First-principles data

Q: What does r2SCAN+rVV10 give for the reaction OH* + H2O2 → OOH* + H2O (surface group's replacement) on hydroxylated m-HfO₂(1̄11) slab carrying 2.3 terminal OH and 2.3 bridging OH groups per square nanometre (cell area 1.31 nm²) (remark: not checked against measurements; the barrier may be largely the molecule's release from another site; the reference surface relaxed to a lower form; the surface rearranged as it relaxed)?
A: The E_act (adsorbed reactants → TS) is 0.30 eV, the energy of the transition state with respect to the infinitely separated reactants is -1.30 eV, the E(TS) − E(adsorbed products) is 0.09 eV and the overall energy barrier including desorption (largest rise from any state to a subsequent one) is 1.34 eV.

Q: What does harmonic transition-state theory on r2SCAN+rVV10//rev-vdW-DF2 give for O₂(ads) → 2 O(ads) on the Ru(0001) surface with a preadsorbed Me-amd coverage of 3.1 nm⁻² (1.59 nm² cell, Me-amd: N,N'-dimethylacetamidinate) (remark: the same calculation in rev-vdW-DF2 missed its lab check on clean surfaces' barriers)?
A: The log10 k_f(200 °C) in s⁻¹ is 11.9, the log10 k_f(300 °C) in s⁻¹ is 12.1, the log10 k_f(400 °C) in s⁻¹ is 12.2 and the lg(k_rev/s⁻¹) at 300 °C, site-normalised, unit coverages is -19.9.

Task: estimate the hybrid DFT (HSE06) result for interstitial oxygen near the interface between amorphous Al₂O₃ and the underlying amorphous In₃GaZn₂O₈ (a-Al₂O₃, 2.9 Å from interface 2, neighbours 2 Al + 1 In at q = +2, 2 Al + 1 Zn at q = -2) (remark: one site in one model; includes a wider rearrangement of the stack; the defect moves or rebonds away from this site; its depth differs with its charge; this method missed its lab check; includes rebonding).
Answer: ΔQ (+2/+1) 9.7 amu^½ Å

Task: estimate the HSE06 on r2SCAN geometries result for an H atom (neighbours Ga at 1.53 Å (which has 3 O); nearest O at 2.60 and 2.65 Å) at interstitial H (charge -1; as H on metal; nearest metals Ga at 1.5 Å, Zn at 2.3 Å, Ga at 3.1 Å, Ga at 3.2 Å and Ga at 3.2 Å) in amorphous phase of In-Ga-Zn-O with 1:2:1 cation stoichiometry (remark: such values missed their lab check, which had only other elements; a learned potential made the glass; usually not the lowest form at this charge).
Answer: ²H quadrupole coupling constant C_Q 0.081 MHz and asymmetry parameter of the nuclear quadrupole interaction 0.14

Q: What does harmonic transition-state theory on r2SCAN+rVV10//rev-vdW-DF2 give for the reaction Ni(tmeda)Cl2* → Ni(CH3N(CH2)CH2CH2N(CH3)CH3)Cl2* + H* on Al/Ni-terminated NiAl(110) precovered with 21.9 Ni per nm² (1.64 nm² cell, tmeda: tetramethylethylenediamine) (remark: the same calculation in rev-vdW-DF2 missed its lab check on clean surfaces' barriers; may include the slab's own magnetism; the program warned about an electronic state; may be too fast, as any rise to the separated fragments isn't counted; may be bound too weakly, as this method favours another spin)?
A: The log10 of the reaction probability per incident gas molecule at 300 °C is 0.0.

Task: estimate the hybrid DFT (HSE06) result for Li adatom on freestanding monolayer 1T-HfS₂ (remark: depends on the cell's size; not checked against measurements).
Answer: E^f[D^0] with bcc Li as the Li reservoir -1.03 eV

Task: estimate the r2SCAN+rVV10 result for a capacitor at V = 0 (film: wurtzite Al₀.₆₇Sc₀.₃₃N (0001), both electrodes: TiN (111) with Ti termination) (8 cation planes thick, ordered alloy with zigzag chains of the rarer cation, rock-salt TiN strained to fit the film, abrupt single-domain model, with Nb in place of the metal of the electrode's first plane at its top interface, polarized toward the top interface, at the interface that the polarization points away from) (remark: not checked against measurements; the electrode is strained by up to 5.6%).
Answer: 2D density of Sc(film)···Ti(electrode) close contacts 14.5 per nm², d_min(Sc_film–Ti_electrode) 2.69 Å and average Sc(film)–Ti(electrode) contact distance 3.18 Å

Q: What does DFT (LDA) give for a CuInP2S6-type monolayer of CuGaP2Se6 in its polar form (the polar form is taken with its dipole pointing up, in an applied vertical field D/ε0, positive upward, atoms held fixed, steps are vacuum above minus below, without the applied field's own drop) (remark: not checked against measurements)?
A: The ΔV at D/ε_0 = -2 V/nm is -770.0 mV, the ΔV at D/ε_0 = -1 V/nm is -219.9 mV, the ΔV at D/ε_0 = -0.4 V/nm is 110.4 mV, the ΔV at D/ε_0 = 0 V/nm is 330.4 mV, the ΔV at D/ε_0 = 0.4 V/nm is 550.4 mV and the ΔV at D/ε_0 = 1 V/nm is 880.4 mV.

Task: estimate the HSE06 on r2SCAN geometries result for an O atom (bonded to 4 Zn; 3.88 Å from the defect) at an O vacancy (charge 0; the missing O was bonded to 1 In and 3 Zn; nearest metals Zn at 1.6 Å, Zn at 2.1 Å, Zn at 2.3 Å, In at 2.6 Å and Zn at 3.3 Å) in amorphous InZnO_x (In/Zn = 1/5) (remark: such values missed their lab check; a learned potential made the glass).
Answer: C_Q(¹⁷O) -3.02 MHz

Task: estimate the DFT (r2SCAN) result for Hf on Si's site at the 30° Shockley partial in Si [Fd-3m] (Burgers vector 1/6⟨112⟩, line along ⟨110⟩, glide plane (111), core structure: glide set, with its core atoms paired along the line, one defect per 15.4 Å of line).
Answer: distance between Hf and its closest neighboring atom at the core, charge 0 2.55 Å, q_Löwdin(Hf) at the dislocation core, defect charge q = 0 0.49 e, distance r from the core center, most stable site, charge state 0 1.3 Å and Voronoi excess volume, before segregation, of its most favourable core site at charge 0 1.1 %

Q: What does transition-state theory on RPBE with r2SCAN+rVV10's prefactor give for a vanadium adatom on tantalum (110) (remark: the same calculation in r2SCAN+rVV10 missed its lab check on barriers)?
A: The adatom hop rate per path along the easy diffusion direction at 25 °C is 6.2e+06 s⁻¹, the adatom hop rate per path along the easy diffusion direction at 100 °C is 8e+07 s⁻¹, the adatom hop rate per path along the easy diffusion direction at 250 °C is 1.5e+09 s⁻¹ and the adatom hop rate per path along the easy diffusion direction at 400 °C is 7.5e+09 s⁻¹.

Task: estimate the r2SCAN on HSE06 geometries result for Mn on Ga's site next to a vacancy of Ga in wurtzite GaN [P63mc] (charge +1, spin 2, about C1 symmetry, nucleus: Ga with 4 N at 1.93 to 1.97 Å, 6.1 Å from the atom with the most spin) (remark: a state with opposed spins is lower; the ground state is unsure).
Answer: ⁶⁹Ga quadrupole coupling constant 14.2 MHz and ∫(ρ↑ − ρ↓) dV over the atom's Voronoi cell -0.008 electrons

Task: estimate the ωB97X-D3(BJ) result for the transition state for the gas-phase protolysis reaction MoF₅I + HI → MoF₄I₂ + HF (reaction path with spin multiplicity 1).
Answer: distance between the Mo and F atoms of the bond being broken 2.04 Å, Mo-F Mayer bond order (breaking bond) 0.55, distance between the H and I atoms of the bond being broken 1.75 Å, H-I Mayer bond order (breaking bond) 0.67, distance between the Mo and I atoms of the bond being made 3.09 Å and MBO of the forming Mo–I bond 0.64

Task: estimate the binary-encounter-Bethe (BEB) theory on G0W0 levels//ωB97X-D3(BJ) result for gaseous WO2Me (name: methyldioxotungsten) (remark: not checked against measurements).
Answer: σ_ion (total, electron impact, 10 eV) 0.0690 Å², σ_ion (total, electron impact, 12 eV) 0.305 Å², σ_ion (total, electron impact, 15 eV) 1.38 Å², σ_ion (total, electron impact, 20 eV) 3.90 Å², σ_ion (total, electron impact, 30 eV) 7.31 Å² and σ_ion (total, electron impact, 50 eV) 10.2 Å²

Task: estimate the rev-vdW-DF2 result for the transition state for diffusion of O into the Al-terminated γ-TiAl(110) surface (indices of the four-atom cell, the most weakly bound atom of an adsorbed layer of 10.2 O atoms/nm² (7 per cell), with the others left on the surface, between its most stable site up to 2.15 Å deep and that 2.15 to 5 Å deep).
Answer: perpendicular height of oxygen measured from the outermost atoms of the clean surface -1.64 Å, nearest O–Al separation 1.85 Å, nearest O–Ti separation 1.94 Å, distance between O and its nearest O neighbour in the adsorbed layer 2.51 Å and atoms-in-molecules (AIM) charge of oxygen -1.55 e

Q: What does rev-vdW-DF2//r2SCAN+rVV10 give for the etch step (*O)2SiF2 + HF(g) + NH3(g) → (*O)SiF3 + *OH + NH3(g) (HF breaking the Si-O back bond, with NH3 as the proton's relay) on α-quartz SiO2(0001) with 9.7 geminal silanols per nm² (1.44 nm² cell) (remark: r2SCAN+rVV10 missed its lab check on barriers; a barrierless path may exist; a higher saddle may lie on the way; the saddle covers only a later part of the step)?
A: The E(TS) − E(adsorbed state) is 1.17 eV and the E_TS relative to the separated reactants is -0.35 eV.